According to HISS, Ge on Si's site next to Ti on Si's site in 4H-SiC (space group P63mc) (on the hexagonal site of Si and the quasi-cubic site of Si, net spin 0 μB at charge 0 and 1 μB at charge -1) (remark: the pair isn't bound at some charges; this method missed its lab check) has a transition level above valence band (0/-1) of 3.07 eV and a transition level below conduction band (0/-1) of 0.61 eV.
At the HSE06 level, interstitial tantalum (Ta_i) in Al7BN8 (space group No. 8) (alloy with ordered site occupancies) (remark: a lower state may be missing; the guest may have taken a host atom's site; spin-orbit coupling matters here, and is left out; less sure for a partly filled d or f shell; the host's gap may be too narrow; this method missed its lab check) shows a transition level above valence band (+3/+2) of 2.57 eV, a transition level below conduction band (+3/+2) of 2.47 eV, a transition level above valence band (+2/0) of 2.92 eV and a transition level below conduction band (+2/0) of 2.12 eV.
According to HSE06, interstitial chlorine (Cl_i) in rutile (titanium(IV) oxide) (remark: a lower state may be missing; an unsure finite-size correction; the host's gap is unsure; this method missed its lab check) has a transition level above valence band (+5/+3) of 1.62 eV and a transition level below conduction band (+5/+3) of 1.80 eV.
According to r2SCAN with HSE06 band edges, potassium at the indium position (K_In) in ordered In0.25Al0.75As (space group No. 215) (alloy with ordered site occupancies) (remark: may be too deep) has a transition level above valence band (+1/0) of 0.45 eV and a transition level below conduction band (+1/0) of 1.70 eV.
At the HSE06 level, gadolinium at the hafnium position (Gd_Hf) in HfO2 (hafnium(IV) oxide) (space group No. 137) (remark: the host's gap may be too narrow; set by a bond between the host's own atoms, which hardly bind the guest; not checked against measurements; 4f levels left out) shows a transition level above valence band (+1/-1) of 1.47 eV and a transition level below conduction band (+1/-1) of 4.86 eV.
According to r2SCAN, an excess Ag atom in non-crystalline Ta2O5 (ground-state site in each structural model, averaged over models) (remark: not checked against measurements; a learned potential made the glass) has a transition level above valence band (+2/+1) of 0.57 eV.
At the HSE06 level, a bismuth–antimony defect pair (Bi_Si–Sb_Si) in diamond cubic elemental silicon (spin state with total moment 1 μB for defect charge +1 and 0 μB for defect charge 0) (remark: it has rearranged away from the named sites; the pair isn't bound at some charges) shows a transition level above valence band (+1/0) of 0.86 eV and a transition level below conduction band (+1/0) of 0.28 eV.
At the DD-r2SCAN level, the tin–vacancy pair (Sn_C–v_C) in diamond (carbon) (spin state with total moment 1 μB for defect charge -1 and 0 μB for defect charge -2) shows a transition level above valence band (-1/-2) of 3.20 eV and a transition level below conduction band (-1/-2) of 2.39 eV.
At the DD-r2SCAN level, an aluminum–gallium defect pair (Al_Ge–Ga_Ge) in rutile germanium(IV) oxide (ground-state structure at each charge state q) (remark: the pair may not be bound; not checked against measurements) shows a transition level above valence band (-1/-2) of 1.53 eV, a pressure coefficient of the transition level's height above the valence band (-1/-2) of 3 meV/GPa and a pressure coefficient of the transition level's depth below the conduction band (-1/-2) of 49 meV/GPa.
According to r2SCAN, a fluorine–magnesium defect pair (F_O–Mg_Sc) in cubic scandium sesquioxide (ground-state structure at each charge state q) (remark: the pair may not be bound; one charge would lose its carrier to a band; not checked against measurements) has a transition level above valence band (0/-2) of 4.74 eV, a pressure coefficient of the transition level's height above the valence band (0/-2) of 17 meV/GPa and a pressure coefficient of the transition level's depth below the conduction band (0/-2) of -9 meV/GPa.
According to HSE06, palladium at the lithium position (Pd_Li) in ferroelectric lithium metatantalate (space group No. 161) (remark: less sure for a partly filled d or f shell; the host's gap is unsure) has a transition level above valence band (+1/0) of 3.45 eV, a transition level below conduction band (+1/0) of 1.97 eV, a transition level above valence band (0/-1) of 3.86 eV and a transition level below conduction band (0/-1) of 1.57 eV.
According to DD-PBE0 on r2SCAN geometries, an extra Ti atom in amorphous HfSiO4 (mean over cells' lowest sites) (remark: not checked against measurements; a learned potential made the glass) has a transition level above valence band (+4/+3) of 2.99 eV.
According to DD-r2SCAN, rhenium at the gallium position (Re_Ga) in β-gallium sesquioxide (space group No. 12) (4-coordinate Ga site, mean Ga–O bond length 1.84 Å, spin-only moments 0 μB (charge +4) and 1 μB (charge +3), charge +3 in a higher-lying local minimum) has a transition level above valence band (+4/+3) of 1.47 eV and a transition level below conduction band (+4/+3) of 4.07 eV.
At the r2SCAN with HSE06 band edges level, interstitial gold (Au_i) in alpha-aluminium trifluoride (space group No. 167) (remark: a lower state may be missing; spin-orbit coupling matters here, and is left out; less sure for a partly filled d or f shell; a charge may not be stable; the host's gap may be too narrow) shows a transition level above valence band (+1/0) of 7.17 eV and a transition level below conduction band (+1/0) of 3.34 eV.
According to r2SCAN with HSE06 band edges + a polaron self-interaction correction, Zr on Al's site in Al8SbAs7 (space group F-43m) (an ordered alloy, on the 16e site with 4 As neighbours at a mean 2.48 Å) (remark: less sure for a partly filled d or f shell; this method missed its lab check) has a transition level above valence band (+1/0) of 1.14 eV and a transition level below conduction band (+1/0) of 0.51 eV.
At the r2SCAN level, scandium at the zinc position (Sc_Zn) in ZnTe (zinc telluride) (space group No. 216) (spin state with total moment 0 μB for defect charge +1 and 1 μB for defect charge 0) (remark: this method missed its lab check) shows a transition level above valence band (+1/0) of 1.51 eV and a transition level below conduction band (+1/0) of 0.29 eV.